Computed values

## AlV₂C [P6₃/mmc], cleavage along the (0001) plane, MAX-phase structure, cut between atomic planes 2.15 Å apart, with V outermost on one side and Al on the other
r2SCAN results
remark: not checked against measurements; r2SCAN probably overstates the clean faces' magnetism
relaxed cleavage energy (sum over both faces, 1×1 cell): 5.00 J/m²
ideal work of separation W_sep to create two unrelaxed surfaces: 5.04 J/m²
critical cleavage stress σ_c for rigid separation: 31.7 GPa
opening δ at σ_max: 0.69 Å
rigid separation energy per cut bond: 0.75 eV

## zinc-blende CdTe [F-43m], In on Cd's site next to P on Te's site, charge 0, C3v symmetry, atom: the defect's P, with 1 In and 3 Cd as neighbours
r2SCAN results
single-atom spring constant k_max along the stiffest direction with all other atoms clamped: 9.69 eV/Å²
intermediate principal value of the onsite force-constant tensor Φ_ii (all other atoms clamped): 8.53 eV/Å²
on-site IFC (softest axis, other atoms fixed): 8.52 eV/Å²

## GaInZnO₄ [R3m], Pb_In, ordered model, charge +1, no free-carrier scattering, 1e20 defects/cm³, averaged over directions
r2SCAN + T-matrix and Boltzmann transport results
remark: this method missed its lab check on dopants that give free carriers; the defect's scattering is probably a little low; the real, disordered material conducts heat much less well; probably a little high, from the phonon mesh
drop in κ_lat at T = 300 K: 12 %
additional thermal resistivity at 300 K: 5.7 m K/kW

## the reaction SiBrI3* → SiI3* + Br* on Si-terminated hexagonal MoSi2(10-11)
harmonic transition-state theory on rev-vdW-DF2 results
remark: this method missed its lab check on barriers; the surface itself rearranges; an adsorbate has partly split
300 °C reverse rate constant per site at unit coverages, log10(k/s⁻¹): -7.1

## I adsorbed on clean Rh(100), coverage 10.5 nm⁻², 1.15 nm² cell
r2SCAN+rVV10 results
remark: a rebuilt layer, which a real surface needn't reach; from a provisional projection; its electronic state is in doubt; r2SCAN+rVV10's magnetism here may be an artefact
arithmetic mean of the I-Rh ICOHP over added I atoms bonded to 4 Rh: -1.68 eV
mean iodine–rhodium bond order (ICOBI) for added iodine bound to 4 Rh: 0.27

## otherwise clean GaAs(110), strained by −3.0% in its plane, reaction CH3* + H* → CH4(g) (recombinative desorption) at two bonded surface atoms (Ga-CH3 and As-H), 1.27 nm² cell
transition-state theory on ωB97M-V//r2SCAN+rVV10 results
remark: r2SCAN+rVV10 missed its lab check on barriers; a higher saddle may lie on the way
log10 k (k in s⁻¹) at 400 °C: 0.1
log10 k (k in s⁻¹) at 550 °C: 2.5
log10 k (k in s⁻¹) at 700 °C: 4.1

## non-crystalline In-Zn oxide of metal composition In:Zn = 1:2, O atom (bonded to 1 In and 3 Zn at 1.95 to 2.17 Å), defect-free, quenched sample 7
r2SCAN results
remark: such values missed their lab check; a learned potential made the glass
¹⁷O NMR quadrupolar coupling parameter C_Q: -1.97 MHz
electric field gradient asymmetry parameter: 0.64

## a-SiO₂ (1 OH : 6 Si) with a single Cu interstitial, charge +1, mean over cells
DD-PBE0 on r2SCAN geometries results
remark: not checked against measurements; the glass is a bond-switching model
overall barrier to travel 10 Å from the most stable position: 0.75 eV

## TiN(111) with Ti termination, clean, etch step CH3F(g) → CH3 (on 3 Ti) + F (on 3 Ti) (CH3F breaking its C-F bond), 0.93 nm² cell
rev-vdW-DF2//r2SCAN+rVV10 results
remark: not checked against measurements; its electronic state is in doubt; r2SCAN+rVV10's magnetism here may be an artefact
intrinsic activation energy (relative to the adsorbed reactant): 0.17 eV
relative energy of the transition state, with the separated reactants as zero: -0.25 eV
backward reaction barrier: 4.25 eV

## CoSi2 [Fm-3m], dissolved Rh, rich limits set by the pure elements or spontaneous vacancies, ignoring other compounds
RPBE on r2SCAN geometries results
remark: not checked against measurements
Co-rich equilibrium activation enthalpy of interstitial diffusion, with its most stable site as the zero of energy: 2.39 eV
Si-rich equilibrium activation enthalpy of interstitial diffusion, with its most stable site as the zero of energy: 2.99 eV

## 4-atom Sn cluster on the clean buckled-dimer Ge(100)-p(2×2) surface, unreacted with the surface
r2SCAN+rVV10 results
remark: this method missed its lab check; the flat form isn't level
energy of the heaped or upright form relative to the flat-lying form: 1.21 eV

## amorphous indium gallium zinc oxide with an atomic ratio of In:Ga:Zn = 1:4:1, O atom (bonded to 1 In, 2 Ga and 1 Zn; 3.35 Å from the defect) at an O vacancy (charge 0; the missing O was bonded to 2 Ga and 1 Zn; nearest metals Ga at 1.6 Å, Zn at 1.7 Å, Ga at 2.2 Å, Ga at 2.6 Å and In at 3.3 Å)
LAK on r2SCAN geometries results
remark: such values missed their lab check; a learned potential made the glass
¹⁷O NMR quadrupolar coupling parameter C_Q: -1.41 MHz

## non-crystalline In-Ga oxide of metal composition In:Ga = 2:1, O atom (bonded to 4 In; 3.26 Å from the defect) at interstitial H (charge -1; as H on metal; nearest metals In at 1.8 Å, In at 1.9 Å, In at 2.9 Å, In at 3.0 Å and Ga at 3.7 Å)
HSE06 on r2SCAN geometries results
remark: such values missed their lab check; a learned potential made the glass; usually not the lowest form at this charge
¹⁷O NMR quadrupolar coupling parameter C_Q: 3.63 MHz

## wurtzite-phase Al₀.₆₇Sc₀.₃₃N (0001) layer between two grounded Ru (0001) contacts, 8 cation planes thick, ordered alloy with zigzag chains of the rarer cation, hcp Ru strained to fit the film, abrupt single-domain model, with 1/3 N added for each outermost cation at its top interface, polarized toward the top interface
TASK on r2SCAN+rVV10 geometries results
remark: not checked against measurements
Φ_n(top interface) − Φ_n(stoichiometric top interface): 0.17 eV

## cubic In₂O₃, Mg_In-Si_In complex, charge +1, spin 1/2, on the In site with 6 O at a mean 2.18 Å and the In site with 6 O at a mean 2.19 Å, about C1 symmetry, nucleus: O with 1 Mg at 2.13 Å and 2 In at 2.13 to 2.24 Å, with the most spin
r2SCAN on HSE06 geometries results
remark: a lower, rearranged state exists
¹⁷O quadrupole coupling constant: -12.2 MHz
local spin population from Voronoi analysis: 0.790 electrons

## non-crystalline In-Zn oxide of metal composition In:Zn = 5:1, O atom (bonded to 4 In; 3.05 Å from the defect) at an O vacancy (charge 0; the missing O was bonded to 3 In and 1 Zn; nearest metals In at 2.0 Å, In at 2.2 Å, In at 2.5 Å, Zn at 3.3 Å and In at 3.5 Å)
r2SCAN results
remark: such values missed their lab check; a learned potential made the glass; it may ionize in a larger cell
¹⁷O NMR quadrupolar coupling parameter C_Q: 2.05 MHz
electric field gradient asymmetry parameter: 0.32

## Ru(0001) slab with H adatoms in threefold fcc sites at full monolayer coverage, Si atom (bonded to 4 H, and to 3 Ru of the surface) of intact adsorbed SiH3, coverage 0.99 per nm²
r2SCAN on r2SCAN+rVV10 geometries results
remark: a bond of the surface opens
net Bader charge of the silicon atom in the ground state: 2.17 e
Bader charge on Si in the core-hole state, including the charge of the hole: 1.03 e
change in adsorbate Bader electron population from the ground state to the core-hole state (overestimates electron transfer): 1.02

## monoclinic ZrO₂, Si_Zr-Va_O complex, charge -1, spin 1/2, on the O site with 3 Zr at a mean 2.09 Å, about C1 symmetry, nucleus: O with 3 Zr at 2.06 to 2.12 Å, 2.89 Å from the atom with the most spin
DD-PBE0 on HSE06 geometries results
a_iso(¹⁷O): -31.3 MHz
¹⁷O anisotropic hfi parameter (A∥ − a)/2: -3.21 MHz
¹⁷O quadrupole coupling constant: 0.99 MHz
local spin population from Voronoi analysis: 0.039 electrons

## C on O's site with added H near the interface of amorphous HfO2 on amorphous InGaZnO4, 3.1 Å into the amorphous InGaZnO4 from interface 1
HSE06 results
remark: one site in one model; one charge is only metastable; the glass itself may hold the carrier; the passivant doesn't stay bonded at the defect; includes a wider rearrangement of the stack; an unsure charge correction; its depth differs with its charge; this method missed its lab check
(+7/+3) charge transition level above the VBM of amorphous InGaZnO₄: 3.13 eV
(+5/+4) charge transition level above the VBM of amorphous InGaZnO₄: 3.28 eV

## AlN (000-1) surface, H-covered, reaction InCH3(g) + H* → InH(CH3)* (insertion in a surface bond) at a surface N atom, H on three top atoms in four, 1.00 nm² cell
RPBE//r2SCAN+rVV10 results
remark: not checked against measurements
reactant adsorption energy (negative if bound): -0.36 eV
reaction energy ΔE (separated reactants → product): 0.00 eV

## reaction Ir(EtCp)(chd)* → Ir(cyclo[CH2CHCHCHCHCH])(EtCp)* + H* on Ir(111) precovered with 1.2 (EtCp) per nm², 1.61 nm² cell, chd: 1,3-cyclohexadiene
optB88-vdW//rev-vdW-DF2 results
remark: the same calculation in rev-vdW-DF2 missed its lab check on clean surfaces' barriers; any barrier to entering the layer is left out
saddle-point energy with respect to the gaseous reactant: -0.52 eV

## pristine C54 TiSi₂(001), surface Ti atom (bonded to H and 7 Si, and to C and Al of the adsorbate; 0.1 Å above the adsorbate-free surface's top heavy atom) beside reacted AlMeCl2 (inserted into a surface bond), coverage 0.64 per nm²
PBEsol ΔSCF on r2SCAN+rVV10 geometries results
remark: its lab check passed, but had no case like this; the thin slab distorts; the surface is metastable, as it has a lower form; other products may be lower
ΔE_B(Ti 2p3/2) relative to the substrate line: 0.50 eV

## AlF3, recoiling F atom, α-AlF3 structure, bonded to 2 Al, 176-atom cell at 0 K, kicked about 3° off the line of one of its bonds, away from that neighbour, 29° from pointing at a bonded neighbour, 57° from the c axis, on a line that passes 0.8 Å from the F atom 5.0 Å ahead, one trajectory after a recoil of 39.1 eV
RPBE on r2SCAN geometries results
remark: not checked against measurements
stored energy of the relaxed damage: 5.52 eV

## single F atom on free-standing monolayer 1H-WS₂ with two S vacancies, one per face, as close together as possible
HSE06-D3(BJ) on r2SCAN+rVV10 geometries results
remark: r2SCAN+rVV10 missed the one such barrier measured; bonds of the sheet break open; partly strain, at r2SCAN+rVV10's lattice constant
saddle-point energy for passage through the sheet relative to the isolated atom: -1.22 eV
E_TS for penetration relative to ½ F₂: -0.47 eV
saddle-point energy for passage through the sheet, relative to the pristine-sheet adatom: -0.18 eV